amorphous Ta2O5 with 4.7 OH per 100 Å² of surface, bis(ethylcyclopentadienyl)ruthenium adsorbed on a full inhibitor layer of ethanol (bound by EtOH + OH* → C2H5O* + H2O; 4.7 per nm²), less one molecule per cell,, supercell area of 1.27 nm² by ωB97M-V//r²SCAN+rVV10 (remark: not checked against measurements; one patch of a glass that a learned potential made; the slab has a lower form) => molecular adsorption energy (negative if bound) -0.99 eV
gas-phase reaction e + CH2OH → HCHO + H⁺ + 2e, parent molecule: hydroxymethyl radical by r²SCAN-D4//ωB97X-D3(BJ) (remark: not checked against measurements) => thermodynamic energy threshold E_thr at 0 K 15.03 eV
P-for-Ti substitution in amorphous Ti42C17N41, arithmetic mean over sites by r²SCAN (remark: not checked against measurements; a learned potential made the glass) => E_sub (vs. bulk P and bulk Ti) 3.87 eV
free pair of neutral rubidium and cadmium atoms, zero of energy at infinitely separated atoms, lowest electronic state obtained by scalar-relativistic LDA (remark: not checked against measurements) => pair potential V(r) at r = 2.2 Å 3.180 eV, pair potential V(r) at r = 2.4 Å 1.735 eV, pair potential V(r) at r = 2.6 Å 0.881 eV, pair potential V(r) at r = 2.8 Å 0.371 eV, pair potential V(r) at r = 3 Å 0.072 eV, pair potential V(r) at r = 3.25 Å -0.122 eV
post-reaction complex of the silylation ZrCl4 + SiHCl3 → Zr(SiCl3)Cl3 + HCl in the gas phase, S = 0 by ωB97M-V//ωB97X-D3(BJ) (remark: not checked against measurements) => enthalpy relative to the separated reactants at 298 K 156.6 kJ mol⁻¹
InGaZnO4 [#10], V_O–V_O complex, Ga and Zn ordered in rows, charge +2, on the O site with 1 Zn at 1.98 Å and 3 In at 2.15 to 2.17 Å, atom: In with 4 O at 2.16 to 2.30 Å, 2.0 Å from the defect by HSE06 ΔSCF on r²SCAN geometries (remark: such values missed their lab check, which had only other elements) => In 3d core-level shift relative to the same site in the perfect crystal 0.62 eV, ΔEB(In 3d) relative to the perfect-crystal In site average 0.60 eV
one Ru atom on a free-standing trigonal-prismatic (1H) MoSe2 monolayer with two adjacent Se top-bottom pairs missing by RPBE on r²SCAN+rVV10 geometries (remark: not checked against measurements; leaving the opening costs more) => penetration barrier through the sheet from the most stable site 1.15 eV
amorphous HfO2 capacitor with TiN(001) electrodes and 5.2 excess O atoms per nm², O atom (bonded to 2 Ti at 1.94 to 2.00 Å and 2 Hf at 2.54 to 2.56 Å; 1.9 Å into the amorphous HfO2 from the electrode's outer plane) in a stack by LAK ΔSCF on r²SCAN geometries (remark: atoms' shifts narrowly missed their lab check; one small model of the interface; the stack has a lower, rebuilt form; the oxide's binding energies are probably too high) => binding energy of the oxygen 1s core level from the Fermi energy, calibrated using one experimental line 529.36 eV